## IrNi35Te24 (space group Pm)
r2SCAN results
ρ: 8.43 g/cm³
energy above the lowest-energy combination of other phases: 27 meV atom⁻¹
crystal binding energy relative to isolated atoms: 3.88 eV/atom
density of states at the Fermi level: 0.72 per eV per atom

## Ca2AuO2Cl (space group R-3m)
HSE06 results
theoretical E_gap: 4.0 eV

## Bi2Ir3Sn2 (space group P-3m1)
r2SCAN results
volume per atom: 22 Å^3/atom

## W2MoGeSi5 (space group Fmm2)
r2SCAN results
theoretical E_gap: 0.0 eV

## Ge24ReTa11 (space group C222)
r2SCAN results
formation energy per atom: -0.2 eV/atom

## Al4CsLiSb2Te4(0 0 1) slab (space group Imm2)
HSE06, as a correction to r2SCAN+rVV10 results
HSE06 ionization potential: 1.91 eV
hybrid-functional (HSE06) electron affinity at the most stable facet: 0.10 eV

## S2Ta3 (space group Aem2)
r2SCAN results
ρ: 11.00 g/cm³
energy above the lowest-energy combination of other phases: -46 meV atom⁻¹
crystal binding energy relative to isolated atoms: 6.84 eV/atom
density of states at the Fermi level: 0.07 per eV per atom

## BP (space group P63mc)
r2SCAN results
ρ: 2.97 g/cm³
energy above the lowest-energy combination of other phases: -291 meV atom⁻¹
crystal binding energy relative to isolated atoms: 5.27 eV/atom
experimental value: BP (F-43m): cohesive energy = 229 kcal/mol, or 4.97 eV per atom (four-coordinate structure); BP (zincblende, F-43m): density = 2.91 g/cm³

## Hg3CdIn2O4(BO3)2 (space group Pbam)
HSE06 results
theoretical minimum vertical gap between the valence and conduction bands: 1.97 eV
theoretical energy gap including spin-orbit interaction: 1.90 eV

## Ga4O21P6 (space group P21212)
HSE06 results
magnetic moment per atom: 0.0 μ_B/atom

## Rh2Si2Sm(1 0 3) slab (space group I4/mmm)
r2SCAN results
work function: 4.1 eV

## MgO12PtW2Y2 (space group P21)
r2SCAN results
bulk modulus: 171 GPa